First-principles data

1. Rb3NaAu2BiSb (#6): BLYP (remark: doubtful: it includes the strain energy of another functional's geometry) formation energy referenced to the Pm phases of Rb3NaAu2Sb2 and Rb3NaAu2Bi2 4.232 meV per atom